r2SCAN predicts that cubic V6RuOs [Pm-3] has a density of 9.25 g/cm^3, a formation energy ΔE_cp relative to the most competing phases of 29 meV per atom, an E_coh of 5.65 eV per atom and an electronic density of states at the Fermi level N(E_F) of 0.82 per eV per atom.
DD-RSH-CAM with spin-orbit coupling gives orthorhombic TlCdBr3 [Cmcm] a theoretical DD-RSH-CAM E_g(min. direct) − E_g(fundamental) of 0.10 eV.
an independent-particle absorption spectrum (r2SCAN+rVV10, shifted to HSE06's gap) predicts that tetragonal KCaBi [P4/nmm] (gap: HSE06, wavelength: 589, thickness: 500) has a theoretical absorption onset relative to the band gap of 0.20 eV, a refractive index at 589 nm of 3.39 and a birefringence at a wavelength of 589 nm of 0.271.
r2SCAN gives orthorhombic Rb5Ni4O9 [Imm2] (species: Rb) an energy given off on taking up solid Rb of 1.64 eV per Rb atom and a mass of Rb taken up in step 1 relative to initial sample mass of 21.2 %.
HSE06 predicts that monoclinic Ra2LaBiO6 [C2/m] has a theoretical energy band gap of 3.71 eV.
r2SCAN+U predicts that tetragonal FeClF2 [P42/mnm] has a maximum on-site magnetic moment of 3.99 μB, a saturation magnetic polarisation J_s of 0.00 T and a lowest energy among non-FM spin configurations, referenced to FM of -85 meV per magnetic atom.
r2SCAN gives cubic rubidium hexaiodotellurate a magnetic moment per atom of 0.00 μB/atom.
r2SCAN+U predicts that orthorhombic NaTlFe2O6 [Pmn21] has a mean atomic volume of 10.6 Å³/atom.
r2SCAN+U+V gives tetragonal Ba2Fe2O5 (dibarium ferrite) [I-42m] (element: Fe) a mean U_LR (r2SCAN) of 5.60 eV and a mean extended Hubbard parameter V for metal–ligand pairs (r2SCAN, linear response) of 1.31 eV.
r2SCAN+rVV10 gives K2CrS2 [Ibam] a maximum on-site magnetic moment of 3.12 μB, a saturation magnetic polarisation J_s of 0.00 T and a lowest energy among non-FM spin configurations, referenced to FM of -144.5 meV per magnetic atom.
r2SCAN gives Li5InO4 [C2/m] a magnetic moment per atom of 0.00 μB/atom.
HSE06 gives rhombohedral ScAl3CO4 [R3m] a theoretical direct band gap of 0.48 eV.
r2SCAN predicts that tetragonal ZnGeN2 (zinc germanium nitride) [P-4m2] has a gravimetric O2 uptake in the first step of 28.9 %.
HSE06 gives trigonal BaSrSF2 [P3m1] a magnetic moment per atom of 0.00 μB/atom.
r2SCAN+U gives monoclinic FeS2O6F2 [C2] a density of 2.86 g/cm^3 and a formation energy ΔE_cp relative to the most competing phases of 28 meV per atom.
r2SCAN predicts that cubic Ni3In7 [Im-3m] has a density of 8.39 g/cm^3, a formation energy ΔE_cp relative to the most competing phases of -16 meV per atom, an E_coh of 3.26 eV per atom and an electronic density of states at the Fermi level N(E_F) of 0.21 per eV per atom.